{"compound": "amorphous SiOCN (hydrogen content 11 at.%, cell composition Si40O40N18C10H14)", "system": "one N2 molecule, at one cell's bottleneck, in a ring of 9 Si, 2 C, 4 N and 3 O atoms, centred 1.93 Å from the nearest atom of the undisturbed glass, closest contact N to H 2.42 Å, at the transition state", "method": "r²SCAN+rVV10", "remark": "the glass is a bond-switching model; for the intact gas, which may also react with the glass", "Bader charge of the molecule [e]": -0.06, "bond length in the molecule [Å]": 1.115, "largest displacement of an atom of the glass [Å]": 1.28, "strain energy of the glass [eV]": 0.43}
{"compound": "ferroelectric LiNbO3", "space_group": "#161", "system": "W_{Li} defect, Δμi = 0 for all elements, relative to the elemental phases", "method": "r²SCAN with HSE06 band edges", "remark": "an unsure finite-size correction; not checked against measurements", "formation energy with Fermi level in mid gap [eV]": -1.85, "most stable charge with Fermi level in mid gap [e]": 5}
{"compound": "N2H4 adsorbed on Mo(110) precovered with 1.1 PhEt per nm²", "system": "1.75 nm² cell, PhEt: ethylbenzene", "method": "RPBE//rev-vdW-DF2", "remark": "the same calculation in rev-vdW-DF2 missed its lab check on clean surfaces; the clean surface's cell may differ in width", "change in adsorption energy from the clean surface (positive if weaker) [eV]": 0.22}
{"compound": "hydrogen-covered Si0.75Ge0.25 (001) surface with 2×1 periodicity, apart from the reaction site, with in-plane lattice constrained to silicon (ε = −1.0%)", "system": "reaction SiHCl3(g) → SiHCl2* + Cl* (dissociative adsorption) at the two atoms of one dimer (bare Si and bare Si), 2.36 nm² simulation cell", "method": "rev-vdW-DF2//r²SCAN+rVV10", "remark": "r2SCAN+rVV10 missed its lab check on barriers; one random arrangement of the alloy", "activation barrier (from the adsorbed state) [eV]": 0.21, "transition-state energy (relative to the separated reactants) [eV]": -0.14, "reverse barrier [eV]": 2.08, "overall barrier (largest rise from any state to a later one) [eV]": 0.21}
{"compound": "amorphous SiO2 with 4.1 Si-CH3 per nm²", "system": "O atom (in C5H2F6O2; bonded to H and C; donating an H bond to O) of reacted hexafluoroacetylacetone (enol) (turned into C6H5F6O2 (with CH3 from the slab, on Si)), coverage 0.69 per nm²", "method": "r²SCAN ΔSCF on r²SCAN+rVV10 geometries", "remark": "its lab check passed, but had no case like this; one small patch, and a learned potential made the glass; other products may be lower", "core-level O 1s binding energy (from the vacuum level of the adsorbate-free surface, calibrated to one measured line) [eV]": 538.59, "core-level O 1s binding-energy shift (relative to the substrate's own line) [eV]": 1.25, "initial-state part of the O 1s shift (relative to the substrate's own line) [eV]": 1.03, "final-state (screening) part of the O 1s shift (relative to the substrate's own line) [eV]": 0.22}
{"compound": "a-InGaZnO4 at a low density of 5.53 g/cm³", "system": "In atom (bonded to 5 O; 3.71 Å from the defect) at an O vacancy holding two H (charge +2; as one H on metal and a hydroxyl; the missing O was bonded to 4 In; nearest metals In at 2.3 Å, In at 2.3 Å, In at 2.3 Å, In at 2.6 Å and Ga at 3.6 Å)", "method": "r2SCAN", "remark": "not checked against measurements; a learned potential made the glass; without the cell's charged background, about 0.2 eV higher per unit of positive charge; with the core hole its sign may differ", "initial-state In 1s binding-energy shift (relative to its element's mean in the defect-free film) [eV]": 0.16, "initial-state In 1s binding-energy shift (relative to the same atom without the defect) [eV]": 0.12}
{"compound": "electron-impact dissociative attachment of ZrF3Cl gas forming ZrF2Cl and F⁻", "method": "PBE0-D3(BJ)//ωB97X-D3(BJ)", "remark": "not checked against measurements", "thermochemical threshold energy at 0 K [eV]": 3.28}
{"compound": "4H-SiC(0001), with one H on each top Si atom, after adsorbing 2.0 H per nm²", "system": "removal of one surface atom as CH4(g), in-plane supercell area: 0.98 nm2", "method": "HSE06//r²SCAN+rVV10", "remark": "not checked against measurements; a rebuilt layer, which a real surface needn't reach; an upper bound; on the hexagonally stacked one of this polytype's two terraces", "removal energy (at the easiest site found, with any ligands taken from the surface) [eV]": 3.00}
{"compound": "gas-phase dissociative electron attachment e⁻ + GeHEt → GeH⁻ + C2H5", "method": "B2GP-PLYP-D3(BJ)//ωB97X-D3(BJ)", "remark": "not checked against measurements", "thermochemical threshold energy at 0 K [eV]": 1.43}
{"compound": "one Ni atom on defect-free freestanding single-layer InSe", "system": "transition-state structure for through-plane migration across the sheet", "method": "r²SCAN+rVV10", "distance from the sheet's mid-plane [Å]": 1.02, "Bader charge of Ni [e]": -0.06, "Hirshfeld moment of Ni [μB]": 0.00, "net spin moment [μB]": 0, "shortest Ni-In distance [Å]": 2.38, "shortest Ni-Se distance [Å]": 2.53}
{"compound": "substrate-free ZrO2 film with a thickness of 8 cation layers, cut parallel to the (001) plane of the polar Pca21 crystal", "system": "polar along c, F⁻ addition (positive face) paired with O-to-F exchange (negative face), 1 of each per cell, in-plane area 27 Å²", "method": "one-shot HSE06 on r²SCAN+rVV10 orbitals and geometries", "remark": "not checked against measurements; the k-mesh can miss a band edge", "electron affinity (from the bulk band edge, polarization's positive face) [eV]": 1.77, "electron affinity (from the bulk band edge, polarization's negative face) [eV]": 2.70}
{"compound": "gaseous TiCl3(NEtMe)", "system": "name: trichloro(ethylmethylamido)titanium", "method": "ωB97X-D3(BJ)", "zero-point energy [eV]": 3.153}
{"compound": "gas-phase reaction SiCl2(PH3) → SiCl2 + PH3", "method": "PBE0-D3(BJ)", "Si-P distance to the leaving ligand in the reactant [Å]": 2.457, "total Wiberg-Mayer bond order to the leaving ligand": 0.67, "relaxed force constant of the bond that breaks [N/m]": 51, "Bader charge on the leaving ligand in the reactant [e]": 0.11, "electronic dissociation energy to unrelaxed fragments [kJ/mol]": 72}
{"compound": "S adsorbed on clean Cu(110), coverage 16.7 nm⁻²", "system": "in-plane supercell area: 0.72 nm2", "method": "r²SCAN+rVV10", "remark": "a rebuilt layer, which a real surface needn't reach", "mean Bader charge before the modification (lifted surface Cu bonded to 3 S of the added atoms) [e]": -0.01, "mean Bader charge after the modification (lifted surface Cu bonded to 3 S of the added atoms) [e]": 0.48, "mean length of the intact back bonds to Cu before the modification (lifted surface Cu bonded to 3 S of the added atoms) [Å]": 2.485, "mean length of the intact back bonds to Cu after the modification (lifted surface Cu bonded to 3 S of the added atoms) [Å]": 2.749}
{"compound": "clean Ir(111) surface", "system": "Mo atom (bonded to O and 4 Cl, and to 2 Ir of the surface) of intact adsorbed MoOCl4, areal coverage of 0.98 per square nanometer", "method": "PBEsol ΔSCF on r²SCAN+rVV10 geometries", "remark": "its lab check passed, but had no case like this; partly dissociated, with a bond stretched by over 18%; its calibration, in a metal, may not carry over; at best metastable, as a reacted form is lower; less sure for a transition metal in a compound", "core-level Mo 3d5/2 binding energy (from the Fermi level, calibrated to one measured line) [eV]": 229.21}
{"compound": "gaseous CuCp2⁻", "system": "singlet, rearranged, anion of: bis(cyclopentadienyl)copper", "method": "ωB97X-D3(BJ)", "zero-point energy [eV]": 4.455}